HISS gives Ba3B2Ti3O12 (space group #189) ((0001)-plane biaxial strain: +1.6%, cell clamped out of plane) a computed smallest direct gap of 4.848 eV.